crystal & space group & case & method & remark & result \\
\hline
cubic aluminum arsenide & - & O-Si pair (O_As–Si_Al), charge 0, C3v symmetry, local vibrational mode: the 4th highest of 8, 2-fold degenerate, in a phonon gap & DFT-r2SCAN & its lab check passed, but had no case like this & harmonic frequency ω 303 cm-1; harmonic LVM frequency ω with ³⁰Si instead of ²⁸Si as the defect Si atom 301 cm-1 \\
MgF2(110) & - & ligand transfer F* + Al(C2H5)3 → C2H5* + AlF(C2H5)2, which hands C2H5 to a top Mg atom (originally bonded to 5 F), 1.58 nm² cell & RPBE//r²SCAN+rVV10 & not checked against measurements & binding energy of the reactant on the surface before reaction (negative if bound) 0.13 eV; ΔE_rxn (separated reactants → separated products) 1.95 eV; reaction energy to the adsorbed products, referenced to the separated reactants, excluding desorption 0.91 eV; E_des of the gaseous product 1.04 eV; E_rxn for the most stable form of the surface found, isolated reactants to isolated products 1.68 eV \\
hexagonal aluminum nitride & P6_3mc & (10-10) cleavage through a layer of interstitial Ni, wurtzite structure, 1.62 Ni per nm² or 1 per 4 primitive cells of the plane, neutral cell, cut between atomic planes 1.79 Å apart, with Al and N outermost on both sides & DFT-r2SCAN & - & cohesive stress at a rigid separation of 0.25 Å 32.7 GPa; cohesive stress at a rigid separation of 0.45 Å 38.3 GPa; cohesive stress at a rigid separation of 0.65 Å 36.9 GPa; cohesive stress at a rigid separation of 0.9 Å 31.4 GPa; cohesive stress at a rigid separation of 1.4 Å 18.7 GPa; cohesive stress at a rigid separation of 2.2 Å 6.63 GPa \\
cubic boron nitride & F-43m & Si-vacancy pair (Si_B–Va_N), charge -1, spin 1/2, about C1 symmetry, nucleus: B with 3 N at 1.54 to 1.62 Å and 1 Si at 2.00 Å, 2.72 Å from the atom with the most spin & r²SCAN on HSE06 geometries & in a test radical the isotropic part was over 25% off the all-electron value & isotropic hyperfine parameter a for ¹¹B 32.7 MHz; ¹¹B anisotropic hyperfine constant b (A∥ = a + 2b) 5.14 MHz \\
monoclinic hafnium dioxide & - & S-W pair (S_O–W_Hf), charge +2, on the O site with 3 Hf at 2.04 to 2.14 Å & DFT-r2SCAN & such values missed their lab check, which had only other elements; the frozen core may make Hf's shifts 10 to 20% too large & mean initial-state Hf 4f binding energy shift of 2 atoms at 3.0 Å from the defect centre, relative to the pristine crystal 0.50 eV; ΔE_B(Hf 4f) w.r.t. perfect bulk (initial-state approx., 1 atom, 3.3 Å from defect center) 0.61 eV; ΔE_B(Hf 4f) w.r.t. perfect bulk (initial-state approx., 1 atom, 3.4 Å from defect center) 0.34 eV; ΔE_B(Hf 4f) w.r.t. perfect bulk (initial-state approx., 1 atom, 4.3 Å from defect center) 0.59 eV \\
gas-phase reaction Sn(OAc)2 → Sn(OAc) + OAc & - & - & a collision-limit estimate on CCSD(T)//PBE0-D3(BJ) & not checked against measurements; the program warned about an electronic state & maximum possible log10 k∞ at 200 °C, k∞ in s⁻¹ -26.3; maximum possible log10 k∞ at 300 °C, k∞ in s⁻¹ -18.4; maximum possible log10 k∞ at 400 °C, k∞ in s⁻¹ -12.8 \\
surface reaction SiH2Cl2(ads) → SiH2Cl(ads) + Cl(ads) on Co/Si-terminated CoSi(100) initially covered with CO at 3.4 per nm² & - & 1.17 nm² cell & rev-vdW-DF2 & this method missed its lab check on clean surfaces' barriers; the barrier may be too high, as the path starts above the reactants' lowest state; the clean surface's value is doubtful & transition-state destabilization relative to the clean surface, both energies referenced to the gas (positive = less stable) 0.13 eV \\
reaction Ni(tmeda)Cl2* + Si* → Ni(tmeda)Cl* + SiCl* on Ni/Si-terminated NiSi(010) (axes b < a < c) & - & tmeda: tetramethylethylenediamine & harmonic transition-state theory on RPBE//rev-vdW-DF2 & a lower minimum lies just before the saddle; may include a sideways shift of the top layer, which this method favours; only an estimate, as no saddle converged; further bonds break past the saddle & log10 of the forward rate constant in site⁻¹ s⁻¹ at 200 °C and unit coverages 11.9; log10 of the forward rate constant in site⁻¹ s⁻¹ at 300 °C and unit coverages 12.1; log10 of the forward rate constant in site⁻¹ s⁻¹ at 400 °C and unit coverages 12.2 \\
HCOOH* → CHOH* + O* step on ruthenium(0001) carrying 1.3 preadsorbed 1,3-cyclohexadiene (chd) molecules per nm² & - & 1.59 nm² cell, chd: 1,3-cyclohexadiene & rev-vdW-DF2 & this method missed its lab check on clean surfaces' barriers; the search may have missed a lower arrangement of the layer & activation energy from the adsorbed reactant 0.64 eV \\
the reaction CH3CH2OH* → CH3CH2O* + H* on Rh(111) precovered with 3.0 PF3 per nm² & - & 1.01 nm² cell & r²SCAN+rVV10//rev-vdW-DF2 & the same calculation in rev-vdW-DF2 missed its lab check on clean surfaces' barriers; any barrier to entering the layer is left out; the slab's lower magnetic state isn't used & energy of the activated complex relative to the reactant in the gas phase -0.17 eV \\
gas-phase protolysis Ni(dmap)2 + N2H4 → Ni(NH2NH)(dmap) + Hdmap & - & Hdmap: 1-dimethylamino-2-propanol, dmap: 1-dimethylamino-2-propoxide & ωB97M-V//ωB97X-D3(BJ) & this method missed its lab check on activation energies; the saddle lies below the separated products; spin-contaminated; part of the path wasn't followed, so the barrier may be higher & enthalpic barrier at 298 K from infinitely separated reactants along the singlet reaction path 60.7 kJ/mol \\
Au & Fm-3m & free-standing 0.71 nm thick (111) film, 3 atomic layers, with 6.8 Cl atoms/nm² adsorbed in an ordered layer on the top face, 300 K, current along [10-1] & PBEsol + non-self-consistent spin-orbit coupling on rescaled r²SCAN geometries & not checked against measurements; the adsorbed atoms are so close that they probably repel and overlap & ballistic conductance per unit width 6.08 G₀/nm; area-specific ballistic conductance G_bal/A 0.666 ×10¹⁵ S/m²; ballistic conductance per unit area normalised by its bulk value 0.727; σ/σ_bulk (same constant τ) 0.455; ballistic conductance relative to the clean film along the same crystal direction 0.665 \\
the reaction TiBr4* → TiBr3* + Br* on Si-terminated C54-TiSi2(111) precovered with 3.7 N(CH3)2 per nm² & - & 1.36 nm² cell & rev-vdW-DF2 & this method missed its lab check on clean surfaces' barriers; an adsorbed state may be short-lived; the surface itself rearranges; the layer rearranges into a higher form than its reference, and a lower one may exist; the barrier may be far too high, as the top wasn't joined to the reactant; no saddle, as the path falls straight to the products & maximum energy along the proposed reaction path, relative to the adsorbed reactant 1.24 eV \\
interstitial F in amorphous In-Ga-Zn-O with an In:Ga:Zn atomic ratio of 1:1:2 & - & at a site where it rests at charge -1 as a fluoride ion, with F bonded to In at 2.14 Å, In at 2.22 Å, In at 2.36 Å, Zn at 2.42 Å, Fermi level at the conduction band minimum, against ½F2 & HISS & a learned potential made the glass; not checked against measurements; one site in one model & formation energy in charge state -1 -3.35 eV \\
O vacancy with added F near the interface of monoclinic HfO2(001) on amorphous SiO2 & - & 6.2 Å into the amorphous SiO2 from interface 1 & DFT-HSE06 & one site in one model & total spin moment in charge state 0 1 Bohr magnetons; d_min of the F atom (bond to Si, q = 0) 1.576 angstrom; IAO partial charge on F (charge state 0) -0.54 e; Hirshfeld spin on the main spin-bearing atom, Si, q = 0 0.68 Bohr magnetons \\
NbAl3 & I4/mmm & Ti on Al's site, the lowest of the inequivalent sites, rich limits set by the pure elements or spontaneous vacancies, ignoring other compounds & RPBE on r²SCAN geometries & not checked against measurements & dissolution energy of Ti from bulk Ti (Nb-rich) -0.06 eV; dissolution energy of Ti from bulk Ti (Al-rich) 0.49 eV \\